{"compound": "Nb5Mo4Fe(101)", "space_group": "P4/mmm", "system": "9.3-Å-thick slab", "method": "GGA-PBEsol", "mean NN distance [Å]": 2.587, "extent of the slab's atomic coordinates along the surface normal [Å]": 8.392, "shortest nearest-neighbor distance [Å]": 2.298}
{"compound": "Nb4Mo3Cr(110)", "space_group": "P4/mmm", "system": "4.5-Å-thick slab", "method": "GGA-PBEsol", "mean NN distance [Å]": 2.558, "extent of the slab's atomic coordinates along the surface normal [Å]": 2.155, "shortest nearest-neighbor distance [Å]": 2.468}